Relaxed structures from a DFT study of Al on Zr's site next to Sc on Hf's site in HfZrO4 (Pc); polar orthorhombic phase, Hf and Zr in alternate (001) planes

They can include metastable forms, forms that only their symmetry keeps from distorting, and reference structures, such as a clean host or a free molecule. Many lattices were held, and may come from another functional. Learned potentials proposed many of the starting structures, and made any amorphous part.

A supercell with the defect (1 Al, 23 Hf, 96 O, 1 Sc and 23 Zr atoms, charge -1, net moment 1 μB), relaxed in HSE06:
144
Lattice="-5.2731 -10.1022 5.0861 -5.25 5.0511 -10.1482 5.2808 -5.0511 -10.1641" pbc="T T T"
Al -0.387 -1.137 -17.513
O -1.405 -4.868 -16.475
O -1.439 0.13 -16.478
O -0.707 -2.181 -15.938
Hf -2.444 -6.24 -15.222
Hf 0.175 -3.851 -15.21
Hf -2.466 -1.19 -15.195
O -3.813 -5.217 -13.961
O -1.184 -4.869 -13.953
O -3.822 -0.164 -13.957
O -1.187 0.178 -13.959
O -4.543 -7.872 -13.434
O -1.908 -7.246 -13.449
O -4.553 -2.864 -13.419
O 0.705 -2.871 -13.406
O -1.926 -2.185 -13.413
Zr -2.788 -8.937 -12.699
Zr -5.416 -6.235 -12.684
Zr -0.14 -6.231 -12.683
Zr -2.784 -3.869 -12.671
Zr 2.487 -3.872 -12.673
Zr -0.162 -1.185 -12.681
Zr -2.795 1.2 -12.659
O -4.176 -10.321 -11.548
O -1.448 -9.945 -11.412
O -4.048 -5.24 -11.399
O 1.217 -5.226 -11.411
O -1.419 -4.882 -11.403
O 3.849 -4.854 -11.362
O -4.019 -0.209 -11.409
O -1.406 0.19 -11.398
O -3.363 -7.935 -10.862
O -5.999 -7.277 -10.898
O -0.729 -7.261 -10.883
O -3.345 -2.853 -10.862
O 1.904 -2.84 -10.884
O -5.99 -2.212 -10.873
O -0.732 -2.19 -10.866
O -3.36 2.232 -10.904
Hf -2.472 -11.295 -10.163
Hf -5.095 -8.967 -10.191
Hf 0.19 -3.872 -10.157
Sc -5.09 1.187 -10.185
Hf 0.185 -8.917 -10.138
Hf 2.913 -6.258 -10.081
Hf -2.454 -6.247 -10.146
Hf -5.077 -3.866 -10.139
Hf -2.475 -1.142 -10.134
O -3.834 -10.283 -8.937
O -1.193 -9.927 -8.892
O -3.81 -5.221 -8.88
O 1.482 -5.217 -8.888
O -6.436 -4.881 -8.887
O -1.179 -4.877 -8.891
O -6.458 0.202 -8.867
O -1.179 0.182 -8.881
O 4.196 -4.959 -8.8
O -3.82 -0.057 -8.849
O -1.935 -12.28 -8.354
O -4.554 -7.923 -8.368
O 0.733 -7.901 -8.355
O -1.916 -7.237 -8.356
O 0.705 -2.874 -8.357
O -4.547 -2.832 -8.366
O -7.18 -2.178 -8.357
O -7.188 -7.227 -8.345
O 3.424 -7.224 -8.25
O -1.939 -2.162 -8.343
O -4.629 2.531 -8.234
Zr -0.154 -11.294 -7.6
Zr -2.793 -8.92 -7.633
Zr 2.497 -8.919 -7.611
Zr -5.408 -6.248 -7.607
Zr -0.145 -6.227 -7.607
Zr -8.056 -3.855 -7.601
Zr -2.784 -3.854 -7.607
Zr 2.503 -3.875 -7.615
Zr -5.425 -1.153 -7.612
Zr -0.145 -1.195 -7.62
Zr -2.758 1.184 -7.545
O -4.046 -10.278 -6.357
O -9.327 -5.215 -6.367
O 1.211 -10.266 -6.339
O -1.418 -9.91 -6.34
O -4.048 -5.222 -6.327
O 1.203 -5.229 -6.332
O -6.676 -4.854 -6.335
O -1.421 -4.864 -6.338
O -4.067 -0.161 -6.32
O -1.419 0.174 -6.327
O -0.725 -12.299 -5.806
O -3.354 -7.9 -5.815
O 1.905 -7.907 -5.789
O -5.975 -7.251 -5.803
O -0.719 -7.243 -5.807
O -8.638 -2.817 -5.844
O -3.357 -2.842 -5.804
O 1.908 -2.85 -5.823
O -5.986 -2.195 -5.8
O -0.727 -2.195 -5.81
O -3.346 2.162 -5.741
Hf -2.441 -11.279 -5.084
Hf -5.085 -8.927 -5.079
Hf 0.177 -8.919 -5.071
Hf -7.723 -6.213 -5.095
Hf -2.452 -6.224 -5.069
Hf -5.082 -3.867 -5.058
Hf 0.176 -3.868 -5.079
Hf -2.463 -1.18 -5.058
Hf 0.188 -14.007 -5.03
O -8.925 -5.051 -3.947
O -3.824 -10.276 -3.824
O -1.199 -9.929 -3.814
O -3.792 -5.216 -3.797
O -6.383 -4.91 -3.798
O -1.182 -4.873 -3.817
O -3.83 -0.176 -3.798
O -1.196 0.179 -3.791
O -1.931 -12.304 -3.303
O -4.588 -7.914 -3.287
O -7.297 -7.233 -3.272
O -1.933 -7.245 -3.291
O -4.557 -2.859 -3.261
O 0.707 -2.85 -3.307
O -1.938 -2.189 -3.302
Zr -2.796 -8.913 -2.533
Zr -5.42 -6.234 -2.514
Zr -0.159 -6.223 -2.517
Zr -2.78 -3.855 -2.508
Zr -0.169 -1.2 -2.511
O -4.064 -10.276 -1.265
O -1.437 -9.924 -1.256
O -1.457 -4.918 -1.28
O -4.091 -5.214 -1.249
O -0.766 -2.212 -0.789
O -3.381 -7.881 -0.744
O -6.023 -7.275 -0.742
O -3.353 -2.853 -0.674
Hf -2.461 -11.284 0.011
Hf -5.09 -8.927 0.016
Hf -2.459 -6.218 0.015
O -3.823 -10.259 1.246
O -3.839 -5.224 1.271
O -4.571 -7.902 1.774
